Calculated properties

compound; symmetry; system; method; remark; formation enthalpy [eV per atom]; measured
rhombohedral Nb3Mo4; R-3, no. 148; -; SCAN+rVV10; doubtful: it includes the strain energy of another functional's geometry; -0.13; -
rhombohedral ThOI2; R3m, no. 160; -; r2SCAN+D3(BJ)-ATM; -; -2.68; ThOI2 (phase not stated): formation enthalpy = -955 kJ/mol (298 K)
rhombohedral Pt6Ga8Ge; R-3, no. 148; -; r2SCAN meta-GGA; -; -0.59; -
hexagonal CoNiCu2; P-6m2, no. 187; -; WC; doubtful: it includes the strain energy of another functional's geometry; 0.10; -
Lu2SiO5; P21/c; -; r2SCAN meta-GGA; -; -3.61; -
rhombohedral NiSe; R-3m, no. 166; -; optB86b-vdW; doubtful: it includes the strain energy of another functional's geometry; -0.26; NiSe (phase not stated): formation enthalpy = -14.1 kcal/mol (298 K)
tetragonal Sc3UCu8Si8; I4mm, no. 107; -; PET-OMat-S (machine-learned potential); -; -0.37; -
rhombohedral CoI3; R-3, no. 148; two-dimensional (2D) nanosheet, 1 layer; HSE06 hybrid DFT; doubtful: it includes the strain energy of another functional's geometry; -0.36; -